DFT results

Crystal & Space group & Method & Lowest zone-centre optic mode frequency (negative when imaginary) [cm^-1] \\
\hline
CdAgSeF & P4/nmm & N12 & 27.95 \\